Computed values

Q: What does r2SCAN give for In4BN2As3 in R3m?
A: The theoretical band gap is 0.00 eV.